{"formula": "Ga2VBr8", "sg": "C2/m", "xc": "r2SCAN+U+rVV10", "stiffness matrix element C11 [GPa]": 19.0, "stiffness matrix element C12 [GPa]": 10.4, "stiffness matrix element C13 [GPa]": 5.3, "stiffness matrix element C22 [GPa]": 11.5, "stiffness matrix element C23 [GPa]": 5.8, "stiffness matrix element C33 [GPa]": 43.8}
{"formula": "MgVBr4", "sg": "P2/m", "xc": "r2SCAN+U+rVV10", "electron effective mass along [010] [mₑ]": 2.1, "me* at 14° from c [mₑ]": 18, "effective mass of electrons at an angle of 14° to the normal of the (100) plane [mₑ]": 27}
{"formula": "Sr3Ni4Si4", "sg": "Immm", "xc": "DFT-r2SCAN", "imaginary part of the dielectric constant due to interband transitions at 0.5 eV": 73, "imaginary part of the dielectric constant due to interband transitions at 0.75 eV": 38, "imaginary part of the dielectric constant due to interband transitions at 1 eV": 36, "imaginary part of the dielectric constant due to interband transitions at 1.25 eV": 19, "imaginary part of the dielectric constant due to interband transitions at 1.5 eV": 14, "imaginary part of the dielectric constant due to interband transitions at 2 eV": 11}
{"formula": "CoTi4S8", "sg": "C2/m", "xc": "DFT-r2SCAN", "modulus of rigidity (G) [GPa]": 47.9, "Young's modulus [GPa]": 115, "Poisson's ratio ν": 0.20, "crystal density [g/cc]": 3.67, "B [GPa]": 61.8, "universal anisotropy factor AU": 0.54}